Simulation summary

Cu2 O1 in Pn3̄m by DFT (LDA) -> calculated bandgap energy 0.6 eV; vs experiment: band gap 2.1 eV (cuprite)
Cd1 O3 P1 in R3, under uniaxial strain of +1.2% in the [0001] direction by PBE0@PBE -> calculated bandgap energy 3.0 eV
InGaSSe in P-6m2, -2% biaxial strain in the (0001) plane by PBE+D3(BJ) -> calculated bandgap energy 1.0 eV
Al2 Bi1 La1 O6 in P4/mmm by DFT (LDA) -> calculated bandgap energy 3.0 eV
Al1 La2 O6 Sc1 in P6̄m2, lattice parameters set to Y₂ScAlO₆ values by DFT-HSE06 -> calculated bandgap energy 4.9 eV
ordered Cd₀.₄Mg₀.₆S₀.₆Se₀.₄ in R3m by HSEsol -> calculated bandgap energy 2.8 eV
H2CdO2, sheet by PBEsol+SOC -> calculated bandgap energy 2.2 eV
ordered CdS₀.₅Se₀.₅ in P6₃mc by B3LYP -> calculated bandgap energy 1.8 eV